r2SCAN predicts that La2PdAg (Amm2) has a resistivity × MFP, worst axis of 15.3 ×10⁻¹⁶ Ω m².
r²SCAN+rVV10 predicts that BaLaGa (P4/nmm) has a resistivity × MFP, worst axis of 223 ×10⁻¹⁶ Ω m².
r²SCAN+rVV10 gives ZrTe2 (C2/m) a resistivity × MFP, worst axis of 139 ×10⁻¹⁶ Ω m².
r2SCAN predicts that Ag2Ga2Al3 (P-1) has a resistivity × MFP, worst axis of 11.6 ×10⁻¹⁶ Ω m².
r2SCAN predicts that Sr5Mg4In (P4/mmm) has a resistivity × MFP, worst axis of 22.2 ×10⁻¹⁶ Ω m².
r2SCAN gives Y3Rh9Sn3Si2 (P-62m) a resistivity × MFP, worst axis of 112 ×10⁻¹⁶ Ω m².
r2SCAN gives Y2NiGa10 (I4/mmm) a resistivity × MFP, worst axis of 77.7 ×10⁻¹⁶ Ω m².
r2SCAN predicts that Sc2PdAl6 (P-3m1) has a resistivity × MFP, worst axis of 16.1 ×10⁻¹⁶ Ω m².